Crystal & Space group & System & Functional & Remark & ΔH_f [eV/atom] \\
\hline
Ta3Nb4N7 & I4/mmm, #139 & I4/mmm ordering, 57% unlike pairs & WC & doubtful: it includes the strain energy of another functional's geometry & -1.35 \\
CoCu & Cmmm, #65 & - & PET-OMat-S (machine-learned potential) & - & 0.19 \\
NiAl5 & C2/m & - & rSCAN & doubtful: it includes the strain energy of another functional's geometry & -0.15 \\
SiGe & P63/mmc & - & r2SCAN+rVV10 & - & 0.45 \\
PdNi & Pm-3m, #221 & - & PET-OMat-S (machine-learned potential) & - & 0.06 \\
Sr2ZrTiO6 & P4/mmm, #123 & - & PBEsol & - & -3.28 \\
YSc2Ga2N5 & Immm, #71 & - & SevenNet-0 (machine-learned potential) & - & -1.12 \\
MnGa4 & Im-3m, #229 & - & WC & doubtful: it includes the strain energy of another functional's geometry & -0.18 \\
Ru2PtNi & P2/m, #10 & - & PBE & - & 0.11 \\
WGe & P213, #198 & - & PET-MAD-S 1.6 (machine-learned potential) & - & 0.15 \\
Pb2HfTiO6 & Amm2, #38 & - & PBE & - & -2.45 \\
Ta2WMo3C6 & Cm & - & LDA & doubtful: it includes the strain energy of another functional's geometry & -0.16 \\